{"formula": "reaction H2O* + Cl* → HCl* + OH* on the Al/Ni-terminated NiAl(110) surface", "xc": "RPBE//rev-vdW-DF2", "remark": "a lower minimum lies just before the saddle", "Ea relative to separately adsorbed reactants [eV]": 0.64}
{"formula": "zinc-blende SiGe", "case": "phosphorus atom occupying a silicon lattice site neighboring interstitial hydrogen, an ordered alloy, charge +1, spin 1/2, about C3v symmetry, nucleus: Ge with 1 H at 1.85 Å and 3 Si at 2.36 Å, with the most spin", "xc": "HSE", "remark": "this charge is never the stable one; the isotropic part lacks core polarization", "isotropic hyperfine coupling A_iso of the ⁷³Ge nucleus [MHz]": -38.3, "uniaxial part (A∥ − A_iso)/2 of the Ge-73 hyperfine tensor [MHz]": -22.8}
{"formula": "Σ17 (410)[001] symmetric tilt boundary of a diamond-cubic silicon bicrystal", "xc": "GGA-PBEsol", "remark": "not checked against measurements", "σGB (grain boundary energy) [J/m2]": 0.564}
{"formula": "a-TiO2 (4.1 OH/nm²)", "case": "full inhibitor layer of acetylacetone (enol) (bound by Hacac + OH* → C5H7O2* + H2O), 1.46 nm² cell, 2.0 molecules per nm²", "xc": "optB88-vdW//r²SCAN+rVV10", "remark": "r2SCAN+rVV10 missed its lab check on layers' densities and losses; one patch of a glass that a learned potential made; sensitive to the site", "average reaction energy per molecule [eV]": -0.65, "reaction energy for reinstating the most weakly bound molecule in the layer [eV]": -0.17}
{"formula": "CHC* → C2* + H* on Si-precovered Co/Si-terminated CoSi(100) (13.7 Si/nm²)", "case": "1.17 nm² cell", "xc": "rev-vdW-DF2", "length of the breaking C-H bond in the transition state [Å]": 1.88, "imaginary frequency of the transition state (magnitude, rigid slab) [1/cm]": 579, "net Bader charge of the adsorbate at the transition state [e]": -2.44, "zero-point energy correction to the forward activation energy [eV]": -0.17}
{"formula": "gas-phase dissociative ionization e⁻ + WF6(PMe3) → WF5(PMe3) + F⁺ + 2 e⁻", "xc": "r²SCAN-D4//ωB97X-D3(BJ)", "remark": "not checked against measurements", "thermochemical reaction threshold ΔE(0 K) [eV]": 21.88}
{"formula": "gaseous TiCl2(OH)2", "case": "name: dichlorodihydroxotitanium", "xc": "ωB97M-V//ωB97X-D3(BJ)", "Cl 3p contribution to the orbital from which the electron is removed in vertical ionisation [%]": 93, "O 2p contribution to the orbital from which the electron is removed in vertical ionisation [%]": 6, "r_rms of the orbital vacated on vertical ionisation [Å]": 2.1}
{"formula": "a-InGaZnO4 obtained at a quenching rate of 270 K ps⁻¹", "case": "Ga atom (bonded to 4 O at 1.81 to 1.90 Å), defect-free, quenched sample 1", "xc": "r²SCAN", "remark": "such values missed their lab check; a learned potential made the glass", "gallium-71 quadrupolar coupling C_Q [MHz]": 18.3, "electric field gradient asymmetry parameter": 0.64}
{"formula": "quartz (SiO2)", "sg": "P3221, No. 154", "case": "vacancy on the silicon sublattice, net spin 1 μB at charge -3 and 0 μB at charge -4, in a metastable form at charge -3", "xc": "DD-r²SCAN", "remark": "an unsure charge correction; such values missed their lab check", "reorganisation energy λ for q = -3, starting at the q = -4 equilibrium geometry [eV]": 1.37, "HR factor, q = -3, starting at the q = -4 geometry": 29, "ħω_eff, charge state q = -3, along the -3/-4 configuration coordinate [meV]": 40, "reorganisation energy λ for q = -4, starting at the q = -3 equilibrium geometry [eV]": 1.42, "HR factor, q = -4, starting at the q = -3 geometry": 27, "ħω_eff, charge state q = -4, along the -3/-4 configuration coordinate [meV]": 45}
{"formula": "bcc Mo(110) / Mo-terminated A15 Mo3Al(001) junction", "case": "listed from the bottom up, matched at 14:4 surface cells, strained by up to 2.3%, close-packed rows parallel", "xc": "r²SCAN", "remark": "an idealized interface; a lower structure may exist", "bottom Mo net Bader charge per unit interface area [e/nm²]": -1.5, "Bader-partitioned net charge per unit area of the upper Mo3Al [e/nm²]": 1.5}
{"formula": "NbSi2", "sg": "P6222, No. 180", "case": "nitrogen displaced off-center from the niobium lattice site", "xc": "RPBE", "remark": "not checked against measurements", "relative formation energy of N (most stable site = 0) under extreme Nb-rich conditions, at which a native defect forms at no energy cost [eV]": 3.42, "relative formation energy of N (most stable site = 0) under extreme Si-rich conditions, at which a native defect forms at no energy cost [eV]": 0.00, "formation energy relative to the most stable N site, at the midpoint of the chemical potential range [eV]": 1.32}
{"formula": "gas-phase reaction RhCl(CO)2 + N2H4 → Rh(NH2NH)(CO)2 + HCl", "xc": "ωB97X-D3(BJ)", "reaction entropy ΔSr (298 K, 1 bar) [J/(mol K)]": -28.9, "vibrational zero-point term in ΔrH [kJ mol⁻¹]": -8.9}
{"formula": "a-Al2O3 (7.2 OH/nm²)", "case": "MoO2Cl2 adsorbed on a full inhibitor layer of ethanol (bound by EtOH + OH* → C2H5O* + H2O; 5.4 per nm²), less one molecule per cell,, 1.11 nm² cell", "xc": "r²SCAN+rVV10", "remark": "not checked against measurements; one patch of a glass that a learned potential made; the slab has a lower form", "E_ads of the molecule (negative = bound) [eV]": -0.95}
{"formula": "2H-MoSe2:N (P63/mmc, 6.25% Se-site substitution, [N] = 2.0×10²¹ cm⁻³)", "case": "bulk layered crystal, periodic array of neutral dopants, at the undoped r2SCAN+rVV10 lattice, no spin-orbit coupling", "xc": "TASK on r²SCAN+rVV10 geometries", "remark": "not checked against measurements; its carriers are neither clearly free nor bound; the valence band edge is ill-defined", "ΔE on doping of the lowest split VBM level [eV]": -0.348, "weight of the lowest split VBM level in the spectral function [%]": 58, "valence band edge shift due to doping (second split component from the bottom) [eV]": 1.131, "spectral weight of the second-lowest sublevel of the split valence band edge [%]": 29}
{"formula": "gaseous IrH(PF3)2", "case": "name: hydridobis(trifluorophosphine)iridium", "xc": "binary-encounter-Bethe (BEB) theory on Hartree-Fock orbitals with an ωB97M-V threshold", "remark": "not checked against measurements; Hartree-Fock's electronic state may differ from DFT's", "total electron ionization (EI) cross-section maximum [Å²]": 16.3, "electron ionization (EI) cross-section peak energy [eV]": 98}
{"formula": "dissociative electron attachment to gas-phase GaFCl yielding Cl⁻ and GaF", "xc": "ωB97M-V//ωB97X-D3(BJ)", "remark": "not checked against measurements", "thermochemical reaction threshold ΔE(0 K) [eV]": -1.79}
{"formula": "bixbyite In2O3", "sg": "Ia-3", "case": "Mn on In's site, on the 24d site with 6 O neighbours at a mean 2.19 Å", "xc": "r²SCAN with HSE06 band edges", "remark": "a lower state may be missing; a further charge may be stable; this method missed its lab check", "q_min (lowest stable charge state) [e]": 0.00}
{"formula": "zinc-blende GaAs", "case": "interstitial hydrogen neighboring interstitial hydrogen, charge 0, atom: Ga with 4 As at 2.44 to 2.49 Å, 2.3 Å from the defect", "xc": "r²SCAN ΔSCF", "remark": "such values missed their lab check, which had only other elements; one k-point can split like atoms by about 0.3 eV", "Ga 2p core-level binding energy shift from the defect-free crystal [eV]": 0.00, "initial-state component of the gallium 2p XPS chemical shift, referenced to the defect-free host [eV]": 0.00, "final-state contribution to the Ga 2p core-level shift relative to the perfect crystal [eV]": 0.00}
{"formula": "gaseous Ru(CO)4(PF3)", "case": "name: tetracarbonyl(trifluorophosphine)ruthenium", "xc": "ωB97M-V//ωB97X-D3(BJ)", "energy of the optimised cation relative to the vertically ionised molecule [eV]": -1.01}
{"formula": "clean (110) surface of tungsten", "case": "bis(ethylcyclopentadienyl)ruthenium adsorbed on a full inhibitor layer of butylphosphonic acid (bound by BuPO3H2 → PC4H10O3* + ½ H2; 5.4 per nm²), 1.48 nm² cell, gas at 10 Pa", "xc": "transition-state theory on rev-vdW-DF2//r²SCAN+rVV10", "remark": "not checked against measurements; with estimated vibrations", "common logarithm of the fraction of sites occupied by the intact molecule at equilibrium at 250 °C, disregarding reactions": -10.4}
{"formula": "Si-terminated C54 TiSi2(010) with a flat, clean surface", "case": "cut with its top layer 0.62 Å above the next (Si) layer, primitive surface cell, with a the shortest axis and c the longest", "xc": "r²SCAN + Boltzmann transport", "remark": "this method missed its lab check on pure metals", "1 − p, with p the Fuchs specularity parameter (0 for specular reflection)": 0.180, "(ρ_film − ρ0)·t/2 for a thick film with two identical surfaces, averaged over current directions [μΩ cm nm]": 3.49, "excess resistivity × film thickness per surface, thick-film limit, for current flow along [100] [μΩ cm nm]": 1.51, "excess resistivity × film thickness per surface, thick-film limit, for current flow along [001] [μΩ cm nm]": 5.47, "fraction of drift momentum lost in electron scattering, 1 - p, before relaxation (0 if specular)": 0.143, "thickness-normalized surface resistivity contribution, Δρ·t per surface, thick film, hypothetical perfectly diffuse surface [μΩ cm nm]": 19.35}
{"formula": "AlH3F adsorbed on IrAl(110) exposing both Al and Ir atoms", "xc": "rev-vdW-DF2", "net adsorbate charge (Bader partitioning of the electron density) [e]": 0.10, "work function change upon adsorption at one adsorbate per 1.02 nm² [eV]": 0.00, "highest-frequency harmonic mode of the adsorbate [1/cm]": 1945}
{"formula": "Ge(110) slab with H atoms on the remaining surface sites", "case": "band of the bend of GeH bonded to two Ge (the lower in wavenumber of 2 such; one mode per cell) at the reacting site after the step GeH3* → GeH* + H2(g) (at two bonded surface atoms (Ge-GeH3 and Ge-H)), 1.4 nm² cell", "xc": "rev-vdW-DF2", "remark": "the product may have lower forms", "band position (harmonic approximation) [1/cm]": 393}
{"formula": "W-doped SnO2 (P42/mnm, 3.12% of Sn sites substituted, 8.6×10²⁰ cm⁻³)", "case": "periodic array of neutral dopants, at the undoped r2SCAN lattice, no spin-orbit coupling", "xc": "LAK on r²SCAN geometries", "remark": "not checked against measurements", "height of the Fermi level above the conduction band bottom in the undoped crystal with the same free-electron density and a uniform neutralising background [eV]": 1.076}